{"formula": "protolytic ligand substitution of Ti(CH3)Cl3(g) with (CH3)2NNH2(g) that produces Ti(CH3N(CH3)NH)Cl3(g) and releases CH4(g)", "xc": "ωB97X-D3(BJ)", "activation entropy at 298 K and 1 bar (from separated reactants, singlet path) [J/(mol K)]": -193.9, "zero-point contribution to the activation enthalpy (from separated reactants, singlet path) [kJ/mol]": -1.7}
{"formula": "vapor-phase oxidative addition (OA) step RhH(CO)3 + HF → RhH2F(CO)3", "xc": "ωB97X-D3(BJ)", "activation entropy at 298 K and 1 bar (from separated reactants, singlet path) [J/(mol K)]": -135.1, "zero-point contribution to the activation enthalpy (from separated reactants, singlet path) [kJ/mol]": -1.2}
{"formula": "gas-phase conversion of WCl5F to WCl4F2 via protonolysis by HF with release of HCl", "xc": "ωB97X-D3(BJ)", "activation entropy at 298 K and 1 bar (from separated reactants, singlet path) [J/(mol K)]": -147.7, "zero-point contribution to the activation enthalpy (from separated reactants, singlet path) [kJ/mol]": -1.8}
{"formula": "abstraction reaction In(CH3)3 + F → In(CH2)(CH3)2 + HF in the gas phase", "xc": "ωB97X-D3(BJ)", "activation entropy at 298 K and 1 bar (from separated reactants, doublet path) [J/(mol K)]": -128.5, "zero-point contribution to the activation enthalpy (from separated reactants, doublet path) [kJ/mol]": -8.9}
{"formula": "gas-phase oxidative addition Ru(cymene) + CH3OH → RuH(cymene)(CH3O)", "case": "cymene: p-cymene", "xc": "ωB97X-D3(BJ) (ωB97X-V for some structures)", "activation entropy at 298 K and 1 bar (from separated reactants, singlet path) [J/(mol K)]": -195.9, "zero-point contribution to the activation enthalpy (from separated reactants, singlet path) [kJ/mol]": -5.4}
{"formula": "the gas-phase protolysis MoF5 + CH3CH(CH3)OH → Mo(CH3CH(CH3)O)F4 + HF", "xc": "ωB97X-D3(BJ)", "activation entropy at 298 K and 1 bar (from separated reactants, doublet path) [J/(mol K)]": -189.8, "zero-point contribution to the activation enthalpy (from separated reactants, doublet path) [kJ/mol]": -3.4}
{"formula": "gas-phase reaction Rh[MeC(NMe)2](CO)2 + NH2 → Rh(CH3NC(CH2)NCH3)(CO)2 + NH3", "case": "Me-amd: N,N'-dimethylacetamidinate", "xc": "ωB97X-D3(BJ)", "activation entropy at 298 K and 1 bar (from separated reactants, doublet path) [J/(mol K)]": -146.6, "zero-point contribution to the activation enthalpy (from separated reactants, doublet path) [kJ/mol]": -1.1}
{"formula": "gas-phase protolysis Ti(N(CH3)2)2Cl2 + HI → Ti(N(CH3)2)Cl2I + HN(CH3)2", "xc": "ωB97X-D3(BJ)", "activation entropy at 298 K and 1 bar (from separated reactants, singlet path) [J/(mol K)]": -146.0, "zero-point contribution to the activation enthalpy (from separated reactants, singlet path) [kJ/mol]": 2.5}
{"formula": "protolytic ligand substitution of IrF6(g) with CH3C(O)OH(g) that produces Ir(CH3C(O)O)F5(g) and releases HF(g)", "xc": "ωB97X-D3(BJ)", "activation entropy at 298 K and 1 bar (from separated reactants, quartet path) [J/(mol K)]": -128.4, "zero-point contribution to the activation enthalpy (from separated reactants, quartet path) [kJ/mol]": -10.7}
{"formula": "gas-phase oxidative addition MoHCp(CO)2 + CH4 → MoH2(CH3)Cp(CO)2", "xc": "ωB97X-D3(BJ)", "activation entropy at 298 K and 1 bar (from separated reactants, singlet path) [J/(mol K)]": -147.1, "zero-point contribution to the activation enthalpy (from separated reactants, singlet path) [kJ/mol]": -0.1}
{"formula": "gas-phase reaction MoH2Cp2 + SiH(OSiH3)3 → MoH(Si(OSiH3)3)Cp2 + H2", "case": "second reactant: a molecular model of a hydride; surface modeled: silica", "xc": "ωB97X-D3(BJ)", "activation entropy at 298 K and 1 bar (from separated reactants, singlet path) [J/(mol K)]": -176.7, "zero-point contribution to the activation enthalpy (from separated reactants, singlet path) [kJ/mol]": -9.1}
{"formula": "gas-phase conversion of SiH(CH3)(OH)2 to SiH(OH)3 via protonolysis by H2O with release of CH4", "xc": "ωB97X-D3(BJ)", "activation entropy at 298 K and 1 bar (from separated reactants, singlet path) [J/(mol K)]": -171.8, "zero-point contribution to the activation enthalpy (from separated reactants, singlet path) [kJ/mol]": 4.7}
{"formula": "TaH2(CH3O)3 + AlH3 → TaH3(CH3O)2 + AlH2(CH3O) (gas-phase ligand exchange)", "xc": "ωB97X-D3(BJ)", "activation entropy at 298 K and 1 bar (from separated reactants, singlet path) [J/(mol K)]": -169.0, "zero-point contribution to the activation enthalpy (from separated reactants, singlet path) [kJ/mol]": 15.1}
{"formula": "the gas-phase protolysis Hf(CH3O)3I + HI → Hf(CH3O)2I2 + CH3OH", "xc": "ωB97X-D3(BJ)", "activation entropy at 298 K and 1 bar (from separated reactants, singlet path) [J/(mol K)]": -155.6, "zero-point contribution to the activation enthalpy (from separated reactants, singlet path) [kJ/mol]": 2.6}
{"formula": "the gas-phase oxidative addition Ir(hfac)(CO)2 + SiH2Cl2 → Ir(SiH2Cl)(hfac)Cl(CO)2", "case": "hfac: hexafluoroacetylacetonate", "xc": "ωB97X-D3(BJ)", "activation entropy at 298 K and 1 bar (from separated reactants, singlet path) [J/(mol K)]": -176.6, "zero-point contribution to the activation enthalpy (from separated reactants, singlet path) [kJ/mol]": 0.9}
{"formula": "SiH2ClCH2CH3 + Zn(C2H5)2 → SiH2(CH2CH3)2 + Zn(C2H5)Cl (gas-phase ligand exchange)", "xc": "ωB97X-D3(BJ)", "activation entropy at 298 K and 1 bar (from separated reactants, singlet path) [J/(mol K)]": -192.6, "zero-point contribution to the activation enthalpy (from separated reactants, singlet path) [kJ/mol]": 3.1}
{"formula": "the gas-phase addition W((CH3)3CN)2(N(CH3)2)2 + H2 → WH((CH3)3CNH)((CH3)3CN)(N(CH3)2)2", "xc": "ωB97X-D3(BJ)", "activation entropy at 298 K and 1 bar (from separated reactants, singlet path) [J/(mol K)]": -130.0, "zero-point contribution to the activation enthalpy (from separated reactants, singlet path) [kJ/mol]": 10.8}
{"formula": "gas-phase ligand exchange Mo(N(CH3)2)4 + Al(CH3)3 → Mo(N(CH3)2)3(CH3) + Al(N(CH3)2)(CH3)2", "xc": "ωB97X-D3(BJ)", "activation entropy at 298 K and 1 bar (from separated reactants, singlet path) [J/(mol K)]": -180.4, "zero-point contribution to the activation enthalpy (from separated reactants, singlet path) [kJ/mol]": 8.0}
{"formula": "GeH3CH2CH3 + Zn(C2H5)2 → GeH2(CH2CH3)2 + ZnH(C2H5) (gas-phase ligand exchange)", "xc": "ωB97X-D3(BJ)", "activation entropy at 298 K and 1 bar (from separated reactants, singlet path) [J/(mol K)]": -191.8, "zero-point contribution to the activation enthalpy (from separated reactants, singlet path) [kJ/mol]": 1.9}
{"formula": "the gas-phase protolysis Pt(CH3O)2F4 + CH3OH → Pt(CH3O)3F3 + HF", "xc": "ωB97X-D3(BJ)", "activation entropy at 298 K and 1 bar (from separated reactants, triplet path) [J/(mol K)]": -141.9, "zero-point contribution to the activation enthalpy (from separated reactants, triplet path) [kJ/mol]": -3.2}
{"formula": "gas-phase silylation MgCp2 + SiH4 → Mg(SiH3)Cp + CpH", "xc": "ωB97X-D3(BJ)", "activation entropy at 298 K and 1 bar (from separated reactants, singlet path) [J/(mol K)]": -115.2, "zero-point contribution to the activation enthalpy (from separated reactants, singlet path) [kJ/mol]": -4.0}
{"formula": "the gas-phase protolysis Rh(NH2)F5 + NH3 → Rh(NH2)2F4 + HF", "xc": "ωB97X-D3(BJ)", "remark": "spin-contaminated", "activation entropy at 298 K and 1 bar (from separated reactants, doublet path) [J/(mol K)]": -166.0, "zero-point contribution to the activation enthalpy (from separated reactants, doublet path) [kJ/mol]": 3.1}
{"formula": "gas-phase conversion of AlH(CH3)2 to Al(CH3CH2O)(CH3)2 via protonolysis by CH3CH2OH with release of H2", "xc": "ωB97X-D3(BJ)", "activation entropy at 298 K and 1 bar (from separated reactants, singlet path) [J/(mol K)]": -173.8, "zero-point contribution to the activation enthalpy (from separated reactants, singlet path) [kJ/mol]": -1.4}
{"formula": "gas-phase conversion of Ta(CH3)3Cl2 to Ta(CH3CH2O)(CH3)2Cl2 via protonolysis by CH3CH2OH with release of CH4", "xc": "ωB97X-D3(BJ)", "activation entropy at 298 K and 1 bar (from separated reactants, singlet path) [J/(mol K)]": -194.1, "zero-point contribution to the activation enthalpy (from separated reactants, singlet path) [kJ/mol]": 1.8}
{"formula": "gas-phase protolysis TiCpCl3 + HI → TiCpCl2I + HCl", "xc": "ωB97X-D3(BJ)", "activation entropy at 298 K and 1 bar (from separated reactants, singlet path) [J/(mol K)]": -164.0, "zero-point contribution to the activation enthalpy (from separated reactants, singlet path) [kJ/mol]": -1.6}
{"formula": "gas-phase reaction between NiCl2 and SiF2 yielding the insertion product Ni(SiClF2)Cl", "xc": "ωB97X-D3(BJ)", "remark": "spin-contaminated", "activation entropy at 298 K and 1 bar (from separated reactants, singlet path) [J/(mol K)]": -153.4, "zero-point contribution to the activation enthalpy (from separated reactants, singlet path) [kJ/mol]": 2.3}
{"formula": "gas-phase conversion of SiCl(CH3)3 to Si(CH3)3(SCH3) via protonolysis by CH3SH with release of HCl", "xc": "ωB97X-D3(BJ)", "activation entropy at 298 K and 1 bar (from separated reactants, singlet path) [J/(mol K)]": -168.5, "zero-point contribution to the activation enthalpy (from separated reactants, singlet path) [kJ/mol]": 6.0}
{"formula": "TiHI3 + SiH4 → TiH2I2 + SiH3I (gas-phase ligand exchange)", "xc": "ωB97X-D3(BJ)", "activation entropy at 298 K and 1 bar (from separated reactants, singlet path) [J/(mol K)]": -156.2, "zero-point contribution to the activation enthalpy (from separated reactants, singlet path) [kJ/mol]": 11.0}
{"formula": "the gas-phase protolysis Al(CH3CH(CH3)O)(CH3)2 + CH3C(O)OH → Al(CH3CH(CH3)O)(CH3C(O)O)(CH3) + CH4", "xc": "ωB97X-D3(BJ)", "activation entropy at 298 K and 1 bar (from separated reactants, singlet path) [J/(mol K)]": -204.6, "zero-point contribution to the activation enthalpy (from separated reactants, singlet path) [kJ/mol]": -3.9}